Computed values

HSE gives tetragonal CaCdSe2 in P4/nmm a calculated energy gap of 1.9 eV.